DFT results

| Crystal | Symmetry | System | Method | Remark | Energy of substitution [eV] |
|---|---|---|---|---|---|
| alpha-TeVO₄ | P2₁/c, no. 14 | In replacing vanadium, 1-in-8 replacement | r2SCAN+D3(BJ)-ATM | doubtful: it includes the strain energy of another functional's geometry | 3.0 |
| MoWTa₂N₄ | P2/m, no. 10 | Bi replacing Ta (site 2 of 2), 1-in-8 replacement | r2SCAN+SOC | doubtful: it includes the strain energy of another functional's geometry | 7.5 |
| V₂MgO₄ | I4₁/amd, no. 141 | Pb replacing vanadium, 1-in-8 replacement | r2SCAN-L | doubtful: it includes the strain energy of another functional's geometry | 4.9 |
| Mg8Ga | I4/mmm | Sn substituting for Ga, 1 in 8 | MACE-MPA-0 (machine-learned potential) | - | -0.1 |
| CdSb₂O₆ | P3̄1m, no. 162 | As replacing Sb, 1-in-6 replacement | r²SCAN | doubtful | 0.9 |
| MoWS₂Se₂ | Pmm2, no. 25 | I replacing S (next to 1 Mo and 2 W), 1-in-8 replacement | r²SCAN | doubtful: it includes the strain energy of another functional's geometry | 2.3 |
| n = 2 Ruddlesden–Popper Ti₂Sr₃O₇ | - | Co replacing Ti, 1-in-4 replacement | GAM | - | 7.5 |
| orthorhombic barium orthosilicate | Pnma, no. 62 | Bi replacing Si, 1-in-4 replacement | GGA-PBEsol | - | 8.2 |
| AuTlSb | Pna21 | In substituting for Tl (site 2 of 2), 1 in 8 | HSE | - | -0.1 |
| tungsten (W) | - | substitutional Al impurity, 1-in-32 replacement | GGA-PBEsol | - | 0.0 |
| 2H-BaNiO3 | P63/mmc | Be substituting for O, 1 in 18 | MS-PBEl | doubtful: it includes the strain energy of another functional's geometry | 0.9 |
| K2NbCl6 | P4/mnc | Br substituting for Cl (1-fold site), 1 in 24 | r2SCAN+SOC | - | 0.4 |
| Sc10Sb3Te3 | P-62m | Lu substituting for Sc (next to 3 Sb, 2 Sc and 3 Te), 1 in 20 | GGA-PBEsol | - | 0.3 |
| Zn₄Sr₂GeSi₃ | P4̄m2, no. 115 | In replacing Si (4-fold site), 1-in-12 replacement | r²SCAN | - | -0.2 |
| BaMgAsH | P3m1 | Se substituting for As, 1 in 9 | GGA-PBEsol | doubtful: it relaxed to a cell whose proportions differ from the given one's by over 8% | -0.1 |
| wurtzite ZnO | P63mc | Co substituting for Zn, 1 in 24 | r2SCAN+rVV10 | - | 1.2 |
| rock-salt barium monoxide | Fm3̄m, no. 225 | H replacing O, 1-in-16 replacement | HSE | doubtful: it includes the strain energy of another functional's geometry | 4.8 |
| M'-type yttrium tantalate | - | Sc replacing Y, 1-in-4 replacement | HSE | - | 0.7 |
| Ba2Ca2As2O | I4/mmm | Ge substituting for As, 1 in 10 | MACE-MPA-0 (machine-learned potential) | - | 2.0 |
| AuPd₂ | I4/mmm, no. 139 | Ga replacing Au, 1-in-9 replacement | r2SCAN+SOC | doubtful: it includes the strain energy of another functional's geometry | -1.4 |
| Al₂Au₈Y | C2/m, no. 12 | Zr replacing Y, 1-in-4 replacement | GGA-PBEsol | - | 1.2 |
| InPtCoHf | R3m, no. 160 | Hg replacing In, 1-in-8 replacement | r²SCAN | - | 1.0 |
| NbCoSr₂O₆ | Fm3̄m, no. 225 | S replacing O, 1-in-24 replacement | r2SCAN+rVV10 | doubtful: it includes the strain energy of another functional's geometry | 4.4 |
| Al₇Ba₂Ge | P4̄m2, no. 115 | Sn replacing Al (site 3 of 5), 1-in-28 replacement | HSE | - | -0.1 |